Computed values

crystal & symmetry & theory & density [g/cm³] & ΔE vs. competing phases [meV per atom] & cohesive energy of the solid [eV/atom] & density of states at the Fermi level [per eV per atom] \\
\hline
Mn4Co3 & R-3 & DFT (r2SCAN) & 7.91 & 49 & 4.03 & 0.56 \\